Q: What does DD-r2SCANH with spin-orbit coupling give for BiGaF₈ (#12)?
A: The computed Eg is 8.19 eV.

Q: What does HSE give for Pb₃Ga₄O₆(AsO₄)₂ (#150)?
A: The computed Eg is 4.05 eV.

Task: estimate the GGA-PBEsol result for TiCoSi (Pnma).
Answer: computed Eg 0.00 eV

Q: What does HSE give for GaTeI (#14)?
A: The computed Eg is 2.53 eV.

Q: What does HSE give for Li₂Ba₃B₁₂Se₃ (#115)?
A: The computed Eg is 0.81 eV.

Task: estimate the G0W0 with spin-orbit coupling result for PbB₄O₇ (#31).
Answer: computed Eg 6.13 eV

Task: estimate the HSE result for Sr₃As₂O (#127).
Answer: computed Eg 1.24 eV

Task: estimate the HSE result for Ba₁₁Bi₄Te₅ (#9).
Answer: computed Eg 1.59 eV

Task: estimate the HSE result for InAlSe₂ (#15).
Answer: computed Eg 1.65 eV

Q: What does HSE give for HfSi₂N₄ (#166)?
A: The computed Eg is 2.78 eV.

Q: What does HSE give for Zn₂TiO₄ (#62)?
A: The computed Eg is 4.80 eV.
In experiments on Zn2TiO4 (cubic inverse spinel, Fd-3m), the optical gap is 3.56 eV (direct Tauc plot, phase assigned within multiphase powder, diffuse reflectance Tauc plot).

Q: What does r²SCAN give for Na₂NbSbO₆ (#146)?
A: The computed Eg is 3.44 eV.

Q: What does r2SCAN+rVV10 give for Na₅InTe₃ (#14)?
A: The computed Eg is 2.11 eV.

Task: estimate the HSE result for KCdP (#194).
Answer: computed Eg 1.03 eV

Task: estimate the r²SCAN result for Hf₁₁Sn₂N₁₀ (#164).
Answer: computed Eg 0.00 eV

Task: estimate the G0W0 with spin-orbit coupling result for InSe₃ (#1).
Answer: computed Eg 1.60 eV